formula  space group  case  method  result  lab value
TiSiO4  Cmmm  +0.5% biaxial strain in the (001) plane  PET-OMat-S (machine-learned potential)  lowest zone-center optical phonon frequency (negative if imaginary) 83.07 cm-1  -
YTe  P-6m2  +1.5% biaxial strain in the (0001) plane  PBE  lowest zone-center optical phonon frequency (negative if imaginary) 149.7 cm-1  -
In3Ga2AlP6  C2, no. 5  -  PBEsol  lowest zone-center optical phonon frequency (negative if imaginary) 75.10 cm-1  -
In5GaAs6  P-4m2, no. 115  pressurized to 1.5 GPa  PBEsol  lowest zone-center optical phonon frequency (negative if imaginary) 39.90 cm-1  -
ordered Ta0.5Nb0.5P  P-6m2, no. 187  pressurized to 8 GPa  PET-OMAD-S (machine-learned potential)  lowest zone-center optical phonon frequency (negative if imaginary) 185.2 cm-1  -
ordered Cd0.5Zn0.5S  R3m, no. 160  fixed CdZnSe2 cell  Stillinger-Weber (force field)  lowest zone-center optical phonon frequency (negative if imaginary) 97.25 cm-1  -
ordered SrSe0.25S0.75  Pm-3m, no. 221  -  PBEsol  lowest zone-center optical phonon frequency (negative if imaginary) 75.09 cm-1; mean electronic dielectric constant ε_∞ 5.004; directionally averaged long-wavelength refractive index 2.237; optical birefringence (extraordinary minus ordinary) 0.000  -
Ti3W3Sb2  R32, no. 155  -  PET-MAD-S 1.6 (machine-learned potential)  lowest zone-center optical phonon frequency (negative if imaginary) 88.08 cm-1  -
gamma-vanadium dihydride  -  -  LDA  lowest zone-center optical phonon frequency (negative if imaginary) 1226 cm-1  -
ordered Mg0.25Zn0.75O  I-42m, no. 121  -3% isotropic strain within the (100) plane  PET-OMat-S+D3(BJ) (machine-learned potential)  lowest zone-center optical phonon frequency (negative if imaginary) 134.0 cm-1  -
Ge2BiSb3S8  C222, no. 21  -  MACE-MPA-0 (machine-learned potential)  lowest zone-center optical phonon frequency (negative if imaginary) -173.9 cm-1  -
SnZnTe2  Cm, no. 8  -  MACE-MPA-0 (machine-learned potential)  lowest zone-center optical phonon frequency (negative if imaginary) 50.59 cm-1  -
HfSnSe4  Imma, no. 74  -  PBEsol  lowest zone-center optical phonon frequency (negative if imaginary) 12.99 cm-1  -
IrCoAl2  Fm-3m, no. 225  -  r2SCAN  lowest zone-center optical phonon frequency (negative if imaginary) 212.4 cm-1  -
Cu2NCl  C2, no. 5  -  PBE  lowest zone-center optical phonon frequency (negative if imaginary) 75.00 cm-1  -
YSc2N3  P-3m1, no. 164  (0001) in-plane biaxial strain of -2.4%, no out-of-plane cell relaxation  MACE-MPA-0+D3(BJ) (machine-learned potential)  lowest zone-center optical phonon frequency (negative if imaginary) 164.7 cm-1  -
C15 MgCu2  -  pressurized to 10 GPa  PBEsol  lowest zone-center optical phonon frequency (negative if imaginary) 111.2 cm-1  -
FeCo2Pd  P4/mmm, no. 123  -  EAM (force field)  lowest zone-center optical phonon frequency (negative if imaginary) 157.5 cm-1  -
Li3In  Fm-3m, no. 225  fixed Li3Hg cell  PBE+D3(BJ)  lowest zone-center optical phonon frequency (negative if imaginary) 237.7 cm-1  -
ordered Hf0.375Ti0.625N  P4mm, no. 99  -  SevenNet-l3i5 (machine-learned potential)  lowest zone-center optical phonon frequency (negative if imaginary) 106.9 cm-1  -
cubic barium titanium oxide  Pm-3m, no. 221  -1.5% isotropic strain within the (001) plane  rigid-ion Morse (force field)  lowest zone-center optical phonon frequency (negative if imaginary) 194.4 cm-1  -
PdCoSi4  P4/mmm, no. 123  (001) in-plane biaxial strain of +2.25%, no out-of-plane cell relaxation  PBEsol  lowest zone-center optical phonon frequency (negative if imaginary) 137.5 cm-1  -
Cu2SnAg  P-6m2  -  PBE  lowest zone-center optical phonon frequency (negative if imaginary) 77.89 cm-1  -
InGaPSb  Pmm2  +2.4% biaxial strain in the (100) plane, other dimensions held  PBE  lowest zone-center optical phonon frequency (negative if imaginary) 59.53 cm-1  -
cubic perovskite BZO  -  -0.5% uniaxial strain parallel to [111]  PBE  lowest zone-center optical phonon frequency (negative if imaginary) 97.61 cm-1; mean electronic dielectric constant ε_∞ 4.877  unstrained BaZrO3 (Pm-3m): electronic permittivity 4
L10 TiGa  P4/mmm, no. 123  +2.4% uniaxial strain parallel to [001]  r2SCAN  lowest zone-center optical phonon frequency (negative if imaginary) 193.6 cm-1  -
FeTeS  Pmn21  +4.5% shear strain between [001] and [100]  PBEsol  lowest zone-center optical phonon frequency (negative if imaginary) 126.5 cm-1  -
Zr7P4O8  P-1  -  SevenNet-l3i5 (machine-learned potential)  lowest zone-center optical phonon frequency (negative if imaginary) -93.74 cm-1  -
ordered In1.5Ga0.5S3  R3, no. 146  -  MACE-MPA-0 (machine-learned potential)  lowest zone-center optical phonon frequency (negative if imaginary) 57.52 cm-1  -
InP (indium(III) phosphide)  -  -3% isotropic strain within the (001) plane  Vashishta (force field)  lowest zone-center optical phonon frequency (negative if imaginary) 332.0 cm-1  -
MgPbSSe  R3m, no. 160  -  PET-MAD-S 1.6 (machine-learned potential)  lowest zone-center optical phonon frequency (negative if imaginary) 68.42 cm-1  -
PbSi5Ge6  P-4m2, no. 115  -  PET-OMAD-S (machine-learned potential)  lowest zone-center optical phonon frequency (negative if imaginary) 17.21 cm-1  -